Computed values

We ran HSE06 on rhombohedral C2O6SrZn (space group R-3) and found that its computed smallest valence-to-conduction band separation at the same k-point is 6.84 eV. We ran r²SCAN on monoclinic Al4BaSe7 (space group Pc) and found that its incompressibility is 32 GPa. When high-temperature Ir2LaSi2 is calculated with the RPA on formation and cohesion (on r2SCAN's orbitals), the RPA-calculated E_form is -0.992 eV atom⁻¹. When orthorhombic Au3In3Nd (space group Pmmn) is calculated with r²SCAN, the shear modulus is 25 GPa and the elastic modulus is 67.3 GPa. We ran r2SCAN+rVV10 on monoclinic Cd2Hg2Se5Zn (space group C2) and found that its formation enthalpy is -0.54 eV atom⁻¹. We ran r²SCAN on the (112) surface of Sc2Ni2Si3 (space group Cmcm) (no spin) and found that its vacuum work function is 4.20 eV. We ran r2SCAN+rVV10 on rhombohedral As2Li4Sr (space group R-3m) and found that its computed band-gap energy is 1.25 eV. We ran r²SCAN on the (20-21) surface of hexagonal Ti3Zr (space group P63/mmc) and found that its surface formation energy is 1.97 J/m2. We ran r2SCAN+rVV10 on the (100) surface of tetragonal AcNaS2 (space group I41/amd) and found that its surface formation energy is 0.54 J/m2. We ran r2SCAN+U on triclinic Ba2Cu2F12V (space group P-1) and found that its computed band-gap energy is 1.56 eV. When tetragonal La3Mn4Si4Y (space group P4mm) is calculated with r²SCAN, the average volume per atom is 21.5 Å³ per atom. When hexagonal CuGaMn (space group P63/mmc) is calculated with r²SCAN, the shear modulus is 67 GPa and the elastic modulus is 169 GPa. When the (10-12) surface of NiAs-type MnSe (space group P63/mmc) is calculated with r²SCAN, the surface formation energy is 0.59 J/m2. Experiment gives MnO3Sn (perovskite structure, Pnma) a bulk modulus of 196 GPa (powder, isothermal, zero-pressure value from 7-20 GPa data, derivative assumed 4, static compression). We ran r²SCAN on rhombohedral MnO3Sn (space group R3c) and found that its incompressibility is 183 GPa. We ran PBEsol on tetragonal Nb5P4Pd4 (space group I4/m) and found that its net magnetization is 0.00 μB per atom. When the (105) surface of BaLa2Ta2N6 (space group I4/mmm) is calculated with r²SCAN, the surface formation energy is 0.95 J/m2.